HSE06 hybrid DFT predicts that an In vacancy near the interface of HfO2 on In-terminated InAs(001) (6.7 Å into the InAs from interface 2, the lower cation-terminated (001) face of InAs against HfO2, at a site bonded to 4 As) (remark: one site in one model; shallow levels aren't counted; the defect moves or rebonds away from this site) has an equilibrium trap charge state with the Fermi level at E$_{v}$ of InAs of 3 e and a lowest-energy charge state with the Fermi level at the InAs CBM of 1 e.